DFT results

According to r2SCAN, the (110) surface of Ni3Si (Pm-3m) (no spin) has an E_surf of 2.55 J/m². According to r2SCAN, the (112̄0) facet of ZrNiIr (P6₃/mmc) (treated as non-magnetic) has an E_surf of 2.17 J/m². At the r2SCAN level, the (101) surface of PbTeO3 (P41) (remark: may be polar) shows an E_surf of 0.42 J/m². At the r2SCAN level, the (111) surface of MgZnGa2 (P4/mmm) shows an E_surf of 0.61 J/m². At the r2SCAN+rVV10 level, the (112̄0) facet of In₃AsS₃ (R3m) shows an E_surf of 0.30 J/m². At the r2SCAN+rVV10 level, the (101̄4) facet of Ge₄TeSe₃ (R3m) shows an E_surf of 0.33 J/m². At the r2SCAN level, the (211) facet of MoRu₈ (I4/mmm) shows an E_surf of 2.84 J/m². According to r2SCAN, the (010) facet of Fe₂Sc₂S₅ (Cmc2₁) has an E_surf of 0.29 J/m². According to r2SCAN, the (001) surface of Ca4Co3C5 (P-1) has an E_surf of 0.97 J/m². At the r2SCAN level, the (011) facet of double perovskite Ca₃WO₆ shows an E_surf of 1.23 J/m². At the r2SCAN+rVV10 level, the (001) facet of ZnHPO₄·H₂O (P1̄) shows an E_surf of 0.24 J/m². According to r2SCAN, the (101̄7) facet of In₂TeSe (P6̄m2) (remark: may be polar) has an E_surf of 0.40 J/m². At the r2SCAN+rVV10 level, the (331) surface of Cs2AgBiCl6 double perovskite (Fm-3m) (remark: perhaps lowered by a distortion) shows an E_surf of 0.31 J/m². At the PBEsol level, the (213̄1) facet of Hf₃O (R3̄c) shows an E_surf of 2.21 J/m². At the r2SCAN level, the (103) facet of MgSn₂O₃ (Pnma) shows an E_surf of 0.53 J/m². At the r2SCAN+rVV10 level, the (110) facet of SnSe₃ (P2₁/m) (remark: perhaps lowered by a distortion) shows an E_surf of 0.33 J/m². At the r2SCAN+rVV10 level, the (10-17) surface of Bi3InS6 (R3m) shows an E_surf of 0.51 J/m². According to r2SCAN, the (110) surface of Ba2HoNbO6 (Fm-3m) has an E_surf of 1.41 J/m². At the r2SCAN level, the (101) facet of SrAg₂GeS₄ (I4̄2m) shows an E_surf of 0.45 J/m². At the r2SCAN level, the (110) facet of NdNiSi₂ (Cmcm) (treated as non-magnetic) shows an E_surf of 1.47 J/m². According to r2SCAN, the (145̄0) facet of V₆Mo (R3̄) has an E_surf of 2.72 J/m². According to r2SCAN, the (110) facet of cubic AlAs has an E_surf of 0.86 J/m². According to r2SCAN+rVV10, the (110) facet of Al₂BiAs (I4̄2d) has an E_surf of 0.73 J/m². According to r2SCAN, the (101) facet of HfZrO₄ (P4̄m2) has an E_surf of 1.29 J/m². At the r2SCAN+rVV10 level, the (10-14) surface of Ga3S (R-3m) shows an E_surf of 0.55 J/m². According to r2SCAN, the (11-2) surface of ScTi2O5 (C2/c) has an E_surf of 1.20 J/m². At the r2SCAN level, the (10-14) surface of 9R Li (R-3m) shows an E_surf of 0.50 J/m². According to r2SCAN, the (0001) facet of La₆TcO₁₂ (R3̄) has an E_surf of 0.67 J/m². At the r2SCAN+U level, the (310) facet of DyFeO₃ (Pm3̄m) (remark: perhaps lowered by a distortion) shows an E_surf of 0.37 J/m². At the r2SCAN level, the (201̄) facet of Fe₈Ga₂Sn (C2/m) shows an E_surf of 1.49 J/m². According to r2SCAN, the (211) facet of pyrite-type PdSb₂ has an E_surf of 0.83 J/m². At the r2SCAN level, the (331) facet of cubic double perovskite Ba₂ZnWO₆ shows an E_surf of 1.09 J/m².